Compound	Symmetry	Case	Theory	Remark	Result
InSe	-	sheet, +3% biaxial strain in its plane	PET-MAD-S 1.6 (machine-learned potential)	-	strain-induced change in total energy 12.64 meV/atom; average in-plane stress σ_2D (+ tensile, − compressive) 1.796 N/m
KB2C6	Amm2	uniaxially strained by +1% along [010]	PBE	doubtful	strain-induced change in total energy 1.156 meV/atom
SnPtS4	P-3m1	ε_biax = +2.25% in the (0001) plane, all other strains zero	PET-OMAD-S+D3(BJ) (machine-learned potential)	doubtful: it relaxed to a cell whose proportions differ from the given one's by over 8%	strain-induced change in total energy 13.00 meV/atom; direction-averaged in-plane stress σ_ip (positive for tension) 4.817 GPa
ordered HfSn0.5Si0.5O4	I-4m2	(001) in-plane biaxial strain of +3%	PBE	-	strain-induced change in total energy 21.20 meV/atom; direction-averaged in-plane stress σ_ip (positive for tension) 8.734 GPa
Zn4Ga2O7	P63/mmc	uniaxially strained by +0.75% along [11-20]	MACE-MPA-0 (machine-learned potential)	-	strain-induced change in total energy 0.224 meV/atom; axial stress under uniaxial loading (tensile positive) 0.817 GPa
MnFeGe4	I422	(100) in-plane biaxial strain of +1%	SevenNet-l3i5 (machine-learned potential)	-	strain-induced change in total energy 1.461 meV/atom; direction-averaged in-plane stress σ_ip (positive for tension) 1.554 GPa
titanium nitride	-	ε_biax = +2.4% in the (111) plane, all other strains zero	MEAM (force field)	-	strain-induced change in total energy 24.35 meV/atom; direction-averaged in-plane stress σ_ip (positive for tension) 16.05 GPa
Ba2TiSnO6	P4/mmm	+1% biaxial strain in the (001) plane	r²SCAN	-	strain-induced change in total energy 2.422 meV/atom; direction-averaged in-plane stress σ_ip (positive for tension) 3.170 GPa
ordered SnS1.5Se0.5	P3m1	(11-20) in-plane biaxial strain of +3%	PBE+D3(BJ)	-	strain-induced change in total energy 9.590 meV/atom; direction-averaged in-plane stress σ_ip (positive for tension) 2.082 GPa
delta-tungsten carbide	-	(0001) in-plane biaxial strain of +0.5%	PET-OMat-S (machine-learned potential)	-	strain-induced change in total energy 1.345 meV/atom; direction-averaged in-plane stress σ_ip (positive for tension) 4.039 GPa
ordered Sc0.5Al0.5N	Cm	uniaxially strained by +3% along [001]	PBE	-	strain-induced change in total energy 2.571 meV/atom; axial stress under uniaxial loading (tensile positive) 2.542 GPa
ordered CdSe0.5Te0.5	R-3m	(0001) in-plane biaxial strain of +1.2%	PET-MAD-S 1.6 (machine-learned potential)	-	strain-induced change in total energy 2.094 meV/atom; direction-averaged in-plane stress σ_ip (positive for tension) 1.090 GPa
ordered Sn0.5Ge0.5Se0.5Te0.5	Amm2	(001) in-plane biaxial strain of -0.75%	PBEsol	-	strain-induced change in total energy 1.616 meV/atom; direction-averaged in-plane stress σ_ip (positive for tension) -1.214 GPa
CSi7	Pm	uniaxially strained by -4.5% along [100]	MACE-MPA-0 (machine-learned potential)	-	strain-induced change in total energy 18.43 meV/atom; axial stress under uniaxial loading (tensile positive) -7.316 GPa
ordered Ge0.2Si0.8C	Cm	uniaxially strained by +1.5% along [010]	PBE	-	strain-induced change in total energy 3.120 meV/atom; axial stress under uniaxial loading (tensile positive) 6.226 GPa
FeNiO2	P4/mmm	ε_biax = -2.25% in the (001) plane, all other strains zero	MACE-MPA-0 (machine-learned potential)	-	strain-induced change in total energy 14.96 meV/atom; direction-averaged in-plane stress σ_ip (positive for tension) -10.96 GPa
nickel oxide	R-3m	uniaxially strained by -1% along [11-20]	rigid-ion Morse (force field)	-	strain-induced change in total energy 0.852 meV/atom; axial stress under uniaxial loading (tensile positive) -2.986 GPa
α-quartz silica	-	(11-20) in-plane biaxial strain of -0.75%	non-SCC DFTB (tight binding)	-	strain-induced change in total energy 0.340 meV/atom; direction-averaged in-plane stress σ_ip (positive for tension) -0.571 GPa
ordered Mg0.2Zn0.8O	Cm	(100) in-plane biaxial strain of +0.5%	r²SCAN	-	strain-induced change in total energy 0.347 meV/atom; direction-averaged in-plane stress σ_ip (positive for tension) 0.980 GPa
Zr3Ti4N7	C2/m	uniaxially strained by +1.6% along [001]	PET-OMAD-S (machine-learned potential)	-	strain-induced change in total energy 2.963 meV/atom; axial stress under uniaxial loading (tensile positive) 5.610 GPa
tin disulfide	Fd-3m	uniaxially strained by +2% along [110]	PET-MAD-S 1.6 (machine-learned potential)	-	strain-induced change in total energy 1.996 meV/atom; axial stress under uniaxial loading (tensile positive) 1.351 GPa
ordered CuIn0.5Ga0.5O2	P-3m1	(0001) in-plane biaxial strain of +2.4%	PBEsol	-	strain-induced change in total energy 8.456 meV/atom; direction-averaged in-plane stress σ_ip (positive for tension) 4.688 GPa
Ni3Sn2Bi2	Cm	uniaxially strained by +2% along [100]	SevenNet-0 (machine-learned potential)	-	strain-induced change in total energy 1.131 meV/atom; axial stress under uniaxial loading (tensile positive) 0.780 GPa
ordered In0.5Al0.5P0.5As0.5	P3m1	(0001) in-plane biaxial strain of -1.6%	GFN1-xTB (tight binding)	-	strain-induced change in total energy 4.681 meV/atom; direction-averaged in-plane stress σ_ip (positive for tension) -2.049 GPa